We ran optB86b-vdW on B₂O₃ (space group R3̄) and found that its net magnetization is 0.0 μB/atom.
We ran r²SCAN+rVV10 on Y₈HfN₈F₂ (space group R3̄m) and found that its net magnetization is 0.0 μB/atom.
When Zn₂₃BeS₂₃ (space group P1) is calculated with DFT (LDA), the net magnetization is 0.0 μB/atom.
When Ru₂Be (space group P3̄m1) is calculated with DFT-r2SCAN, the net magnetization is 0.0 μB/atom.
When Na₁₂B₃N₇ (space group P1) is calculated with DFT-r2SCAN, the net magnetization is 0.0 μB/atom.
We ran DFT-r2SCAN on Co₃NiAlSi₃ (space group Pm) (remark: the magnetic order is undecided) and found that its net magnetization is 0.2 μB/atom.
We ran DFT-HSE06 on YZnAsO (space group R3̄m) and found that its net magnetization is 0.0 μB/atom.
We ran DFT-HSE06 on Rb3K9SiTe3F10 (space group R32) and found that its net magnetization is 0.0 μB/atom.
We ran DFT-HSE06 on CsLaTh₂O₆ (space group P2₁/m) and found that its net magnetization is 0.0 μB/atom.
We ran DFT-r2SCAN on Ag2BiCu4O8 (space group C2/m) (remark: the magnetic order is undecided) and found that its net magnetization is 0.1 μB/atom.
When Au₉Ti₂₄N₁₆ (space group Cm) is calculated with DFT-r2SCAN (remark: the magnetic order is undecided), the net magnetization is 0.1 μB/atom.
When NaCaMgHfCo3Si3 (space group P4/nmm) is calculated with r²SCAN+rVV10 (remark: the magnetic order is undecided), the net magnetization is 0.0 μB/atom.